Computed values

With PBE0-D3(BJ) on r²SCAN+rVV10 geometries, we obtain for one HF molecule in glassy SiO2 of low density (diffusion bottleneck in a single cell, its center 2.9 Å from the closest atom of the guest-free glass, closest contact d(H–O) = 2.25 Å) (remark: not checked against measurements; the glass is a bond-switching model; a lower path may be missing) a barrier to permeation (highest point of the easiest path through the glass, relative to the free gas) of -0.18 eV and a barrier to diffusion (highest point of the easiest path through the glass, relative to the lowest site) of 0.21 eV.